DFT results

formula & space group & case & functional & remark & result \\
\hline
SnTiS$_4$ & P3m1 & biaxially strained by +2% in the (0001) plane, cell otherwise fixed & PBE+D3(BJ) & - & mean nearest-neighbour (NN) spacing 2.516 Å; d$_{min}$(Sn–first shell) 2.564 Å; longest Sn–X distance (X = first-shell neighbor) 2.566 Å \\
CsTlCl$_3$ (cesium thallium trichloride) & Fm$\bar{3}$m & biaxially strained by -3% in the (001) plane, cell otherwise fixed & r2SCAN meta-GGA & - & mean nearest-neighbour (NN) spacing 2.858 Å; d$_{min}$(Cs–first shell) 3.831 Å; longest Cs–X distance (X = first-shell neighbor) 3.890 Å \\
V$_5$PbGe$_6$ & P3m1 & at the lattice parameters of PbSi$_5$Ge$_6$ & DFT (PBE) & doubtful & mean nearest-neighbour (NN) spacing 2.499 Å; average V-site bond length (4 nearest neighbors) 2.525 Å \\
ReMoS$_4$ & - & isolated sheet, biaxial strain ε$_∥$ = -0.8% & DFT (PBE) & - & mean nearest-neighbour (NN) spacing 2.395 Å; distance between the outermost atomic planes 3.298 Å; d$_{min}$(Mo–first shell) 2.407 Å; longest Mo–X distance (X = first-shell neighbor) 2.460 Å \\
InScYN$_3$ & P3m1 & biaxially strained by +3% in the (0001) plane, cell otherwise fixed & DFT (PBE) & - & mean nearest-neighbour (NN) spacing 2.376 Å; d$_{min}$(In–first shell) 2.397 Å; longest In–X distance (X = first-shell neighbor) 2.446 Å \\
barium calcium titanium oxide BaCaTi$_{2}$O$_{6}$ & P4/mmm & keeping the SrCaTi$_{2}$O$_{6}$ lattice & DFT (PBE) & - & mean nearest-neighbour (NN) spacing 2.097 Å; average Ba-site bond length (12 nearest neighbors) 2.814 Å \\
NiAs-type SnAu & - & biaxially strained by -4.5% in the (11$\bar{2}$0) plane, cell otherwise fixed & DFT (PBEsol) & - & mean nearest-neighbour (NN) spacing 2.710 Å; d$_{min}$(Sn–first shell) 2.776 Å; longest Sn–X distance (X = first-shell neighbor) 2.785 Å \\
ordered Hf$_{0.5}$Zr$_{0.5}$N & P4/mmm & biaxially strained by +3% in the (100) plane, cell otherwise fixed & DFT (PBEsol) & - & mean nearest-neighbour (NN) spacing 2.294 Å; d$_{min}$(N–first shell) 2.294 Å; longest N–X distance (X = first-shell neighbor) 2.331 Å \\